{"formula": "Nb₃Pd", "sg": "Pm3̄n", "xc": "BEEF-vdW", "formation energy [eV per atom]": -0.12}
{"formula": "Ti₃C", "sg": "Immm", "xc": "hybrid DFT (HSE06)", "remark": "doubtful: it includes the strain energy of another functional's geometry", "formation energy [eV per atom]": -0.53}
{"formula": "Ag₄TiS₄", "sg": "I4̄2m", "xc": "DFT (r2SCAN)", "formation energy [eV per atom]": -0.59}
{"formula": "Hg3As2Cl2", "sg": "P-1", "xc": "r2SCAN+D3(BJ)-ATM+SOC", "formation energy [eV per atom]": -0.41}
{"formula": "K2InBiI4Br2", "sg": "P1", "xc": "revTPSS", "remark": "doubtful: it includes the strain energy of another functional's geometry", "formation energy [eV per atom]": -1.06}
{"formula": "Ca4La2AlInO2", "sg": "I4/mmm", "xc": "vdW-DF-C09", "formation energy [eV per atom]": -1.55}
{"formula": "KAgSnCl₆", "sg": "P312", "xc": "DFT (PBEsol)", "formation energy [eV per atom]": -1.14}
{"formula": "BiSb3O6", "sg": "Pc", "xc": "DFT-LDA", "remark": "doubtful: it includes the strain energy of another functional's geometry", "formation energy [eV per atom]": -1.60}
{"formula": "Ti₂Ru₃Sn", "sg": "P3̄m1", "xc": "PET-OMat-S (machine-learned potential)", "formation energy [eV per atom]": -0.61}
{"formula": "Sb₄Se₃", "sg": "R3̄m", "xc": "HSE06+D3(BJ)", "formation energy [eV per atom]": -0.18}
{"formula": "Cu2STe", "sg": "I-42d", "xc": "DFT-LDA", "remark": "doubtful: it includes the strain energy of another functional's geometry", "formation energy [eV per atom]": -0.12}
{"formula": "SrCu₂GeP", "sg": "I4mm", "xc": "DFT-LDA", "formation energy [eV per atom]": -0.55}